r2SCAN gives Y6GeAs5 in C2/m, No. 12 an elastic stiffness constant C11 of 138 GPa, an elastic stiffness constant C12 of 43.0 GPa, an elastic stiffness constant C13 of 57.1 GPa, an elastic stiffness constant C22 of 138 GPa, an elastic stiffness constant C23 of 58.0 GPa and an elastic stiffness constant C33 of 122 GPa.

r2SCAN predicts that Ti4V3Mn5 intermetallic in Amm2, No. 38 has an average Bader charge of Ti of 1.17 e, an average Bader charge of V of -0.01 e and an average Bader charge of Mn of -0.93 e.

HSE06 predicts that barium lanthanum titanium oxide (BaLa2TiO5) in Immm, No. 71 has a calculated energy band gap of 0.08 eV.

r2SCAN predicts that KY3F10-type KYb3F10 has a dE_g/dP of 0.0 meV/GPa, a calculated band gap volume deformation potential of 0.00 eV, a calculated volume deformation potential of the minimum direct band gap of -0.15 eV, a d ln μ/d ln V of the magnetic moment μ of 0.00 and a bulk modulus B of 102 GPa.

r²SCAN+rVV10 predicts that SrIn3Bi3 intermetallic in P2_1/m, No. 11 has an EFG Vzz (Sr) of -1.80 ×10²¹ V/m², a ηQ(Sr) of 0.84, an absolute value of the nuclear quadrupole coupling constant of strontium of 13.3 MHz and a highest-frequency Sr NQR line of 2.08 MHz.

r2SCAN predicts that Y4Mg3Pd intermetallic in P4/mmm, No. 123 has an Y 4d electron count per atom (filled states) of 2.3, an EF-referenced center of mass of the occupied Y 4d partial DOS of -1.31 eV, a Pd 4d electron count per atom (filled states) of 9.3 and an EF-referenced center of mass of the occupied Pd 4d partial DOS of -3.28 eV.

r²SCAN+SOC predicts that Rb3K3CaBr8 in R-3m has an energy separation of the spin-split valence bands of 0.00 meV, a valence-band spin-splitting coefficient α of 0.00 eV Å, a CB spin splitting of 0.00 meV and a coefficient α of the linear-in-k spin splitting in the conduction band of 0.00 eV Å.

r²SCAN+rVV10 shifted to the HSE06 gap gives CaAgTeBr in R-3m a calculated absorption onset energy minus bandgap of 0.08 eV, an optical absorption edge at 10 μm⁻¹ (direct transitions only) of 3.57 eV, a direct-transition absorption coefficient α(589 nm) of 0.00 per μm and a η_max of an ideal 0.5 μm thick solar cell (direct transitions only) of 8.8 %.